Computed values

OH on clean amorphous InGaZnO₄, adsorbed as the whole molecule, 0.86 per square nanometre
functional: r2SCAN+rVV10
remark: not checked against measurements; the gap nearly closes, so it's sensitive to the cell and method; one small patch, and a learned potential made the glass
adsorption energy (negative if bound): -1.94 eV

HF adsorbed on OH-terminated amorphous Al₂O₃ (7.2 OH nm⁻²), adsorbed as the whole molecule, 0.90 per square nanometre
functional: r2SCAN+rVV10
remark: not checked against measurements; one small patch, and a learned potential made the glass; the surface is metastable, as it has a lower form; at best metastable, as a reacted form is lower in r2SCAN+rVV10
adsorption energy (negative if bound): -0.94 eV

AlH(CH₃)F on Al/Rh-terminated RhAl(110)
functional: RPBE//rev-vdW-DF2
remark: the same calculation in rev-vdW-DF2 missed its lab check
adsorption energy (negative if bound): -2.05 eV
formation energy (against Al(s), CH4(g), HF(g) and H2(g)): -2.25 eV

Ru(EtCp)2 adsorbed on bare monoclinic ZrO2(-111), adsorbed as the whole molecule, 0.75 per square nanometre
functional: RPBE-D3//r2SCAN+rVV10
remark: not checked against measurements
adsorption energy (negative if bound): -1.05 eV